Computed values

Ir6Ge (space group Pmc21) by r²SCAN -> calculated bandgap energy 0.00 eV
Nb2B (space group I4/mcm, tetragonal) by PBEsol+DMFT at 600 K with a fixed double counting, paramagnetic -> paramagnetic DMFT band gap 0.0 eV, ratio of the DMFT effective mass to the band mass 1.08, DMFT Sommerfeld coefficient C_el/T per formula unit 4.5 mJ/(mol K²), largest instantaneous local magnetic moment along one axis from DMFT 1.70 Bohr magnetons, largest dynamically screened local magnetic moment along a single axis in the paramagnetic phase (DMFT) 0.05 Bohr magnetons
RuIr3 (space group P6_3/mmc, hexagonal) by r²SCAN -> volumetric mass density 20.03 g cm⁻³, decomposition energy (negative if stable) 43 meV/atom, atomisation energy per atom 6.92 eV atom⁻¹, total DOS at the Fermi energy 1.04 per eV per atom
ScIn(BO3)2 (space group R-3, rhombohedral) by a fit to the RPA's screening (on r²SCAN's bands) -> range-separation parameter μ 1.47 Å⁻¹